With r2SCAN-D4//ωB97X-D3(BJ), we obtain for the gas-phase dissociative ionization e⁻ + GaMe(SH) → GaMe⁺ + SH + 2 e⁻ (remark: not checked against measurements) a thermochemical threshold energy at 0 K of 9.96 eV.
With r2SCAN meta-GGA, we obtain for an In atom (bonded to 5 O; 2.55 Å from the defect) at interstitial H (charge -1; as a hydroxyl; nearest metals In at 2.5 Å, In at 2.6 Å, In at 2.8 Å, In at 2.8 Å and Zn at 3.4 Å) in amorphous indium gallium zinc oxide with an atomic ratio of In:Ga:Zn = 10:1:1 (remark: such values missed their lab check, which had only other elements; a learned potential made the glass; it may ionize in a larger cell; metals trap two of the electrons, and in HSE06 such forms are almost never as stable as charge +1) a quadrupole coupling C_Q of ¹¹⁵In of 135 MHz and a field-gradient asymmetry η of 0.74.